Calculated properties

formula & symmetry & system & theory & remark & result \\
\hline
rutile SnO2 & P42/mnm & Ga–N defect pair (Ga(Sn)–N(O)), charge -1, spin 1/2, about C2v symmetry, nucleus: Ga with 5 O at 1.98 to 2.04 Å and 1 N at 2.03 Å, part of the defect, 2.03 Å from the atom with the most spin & HSE & the isotropic part lacks core polarization & Fermi contact term for ⁶⁹Ga -97.4 MHz; b(⁶⁹Ga) (axial hf term, A∥ = a + 2b) -1.29 MHz \\
parallel-plate capacitor of wurtzite-type Al0.67Sc0.33N(0001) with both Pt(111) plates grounded & - & 8 cation planes thick, ordered alloy with zigzag chains of the rarer cation, fcc Pt strained to fit the film, abrupt single-domain model, polarized from bottom to top, with one added N atom in the bottom electrode, one per 55 Å², neutral cell, planes counted from the interface that the polarization points away from & r²SCAN+rVV10 & not checked against measurements & layer-averaged cation Bader charge (cation layer 7) 2.23 e; layer-averaged cation Bader charge (cation layer 8) 2.19 e \\
Ru(Me-amd)2(CO)2 adsorbed on Ru(10-15) precovered with 5.9 NH per nm² & - & 1.69 nm² cell, Me-amd: N,N'-dimethylacetamidinate & optB88-vdW//rev-vdW-DF2 & the same calculation in rev-vdW-DF2 missed its lab check on clean surfaces; the layer rearranges into a higher form than its reference, and a lower one may exist; the search may have missed a lower arrangement of the layer & ΔE_ads (negative for stable adsorption) -2.84 eV \\
decomposition of SiCl3I* into SiCl3* and I* over Si/Ti-terminated TiSi2(131) in the C54 phase (lattice constants ordered a < b < c) & - & - & harmonic transition-state theory on optB88-vdW//rev-vdW-DF2 & the same calculation in rev-vdW-DF2 missed its lab check on barriers; it probably has a faster way to split & log10 of the backward rate constant in site⁻¹ s⁻¹ at 300 °C and unit coverages 0.0; base-10 logarithm of the reactive sticking coefficient at 300 °C 0.0 \\
surface reaction CH3CH2CCH_ads → CH3CH2CC_ads + H_ads on CoSi2(110), Co/Si termination & - & - & rev-vdW-DF2 & not checked against measurements & reaction energy relative to isolated adsorbed species, without coadsorbate interactions 0.93 eV \\
Co(CO)4 adsorbed on the (110) face of CoAl terminated by both aluminum and cobalt and already bearing 17.6 cobalt adatoms per square nanometer & - & 0.91 nm² cell & optB88-vdW//rev-vdW-DF2 & the same calculation in rev-vdW-DF2 missed its lab check on clean surfaces; an adsorbed state may be short-lived; it may split as it lands & ΔE_ads (negative for stable adsorption) -4.15 eV \\
amorphous multicomponent oxide with In, Ga and Zn cations in a mole ratio of 1:1:2 & - & O atom (bonded to 4 Zn; 3.62 Å from the defect) at an O vacancy (charge 0; the missing O was bonded to 1 In, 1 Ga and 2 Zn; nearest metals Ga at 1.6 Å, In at 1.6 Å, Zn at 2.7 Å, Zn at 2.9 Å and Ga at 3.1 Å) & HSE06 on r²SCAN geometries & such values missed their lab check; a learned potential made the glass & ¹⁷O C_Q 3.24 MHz \\
cation-deficient wurtzite AlN with 2.08% of cation sites vacant to compensate O on 6.25% of anion sites & - & (0001) film at +3% biaxial strain, Al47N45O3 cell, uniform polarization reversal through the layered hexagonal structure & r²SCAN & the same calculation in r2SCAN+rVV10 missed its lab check; real films switch at far lower fields & ideal coercive field from the steepest point of the switching energy profile, forward 24.4 MV/cm; intrinsic coercive field from the maximum slope of the switching path, backward 24.2 MV/cm \\